| Crystal | Symmetry | System | Functional | Result | measured |
|---|---|---|---|---|---|
| L10 FePd | - | - | DFT-PBEsol | lattice constant a 2.663 Å; lattice constant c 3.710 Å; density 10.24 g/cm³; mean distance to the nearest neighbour 2.643 Å; shortest distance from Pd to its first shell of neighbours 2.643 Å; longest distance from Pd to its first shell of neighbours 2.663 Å | a = 2.73, c = 3.73 Å (L1_0, small primitive tetragonal cell) |
| Fe₂WMoO₈ | P2 | biaxially strained by +1.6% in the (010) plane | PET-OMat-S (machine-learned potential) | volume 12 Å³/atom | - |